DFT results

A Zn atom (bonded to 3 O; to 4 O without the defect; 2.55 Å from the defect) at an O vacancy holding two H (charge +2; as one H on metal and a hydroxyl; the missing O was bonded to 2 Ga and 1 Zn; nearest metals Ga at 1.8 Å, Ga at 1.9 Å, Zn at 2.5 Å, Zn at 3.9 Å and Ga at 3.9 Å) in amorphous InGaZnO4 (a-InGaZnO4) was studied in r2SCAN meta-GGA (remark: not checked against measurements; a learned potential made the glass; without the cell's charged background, about 0.2 eV higher per unit of positive charge; with the core hole its sign may differ), where its initial-state Zn 1s binding-energy shift (relative to its element's mean in the defect-free film) equals 1.20 eV and its initial-state Zn 1s binding-energy shift (relative to the same atom without the defect) equals 0.85 eV.